formula; space group; case; functional; hole mass (harmonic mean over directions) [m_e]
Zr₃N₂O₃; Cmc2₁, #36; under biaxial strain of -2.25% in the (001) plane; AM05; 1.610